First-principles data

1. Cd5HgS3TeSe2 [Cm]: Stillinger-Weber (force field) Hill shear modulus 30.20 GPa, E_VRH 76.64 GPa, maximum zone-centre vibrational frequency of the computational cell 358.9 cm^-1, ΔH_mix relative to Cd5HgS3Te3 (Cm) and Cd5HgS3Se3 (Cm) 11.49 meV atom⁻¹, Poisson's ratio (Hill) 0.269, longitudinal wave speed c_L in a polycrystal 4.053 km/s